Computed values

1. diamond cubic Si (space group Fd-3m), Se on Si's site next to interstitial Ni, charge +1, spin 1/2, about Cs symmetry: DD-PBE0 on HSE06 geometries (remark: probably depends on the cell's size) total net spin on nickel atoms 0.08 electrons, total net spin on selenium atoms 0.05 electrons, total net spin on silicon atoms 0.88 electrons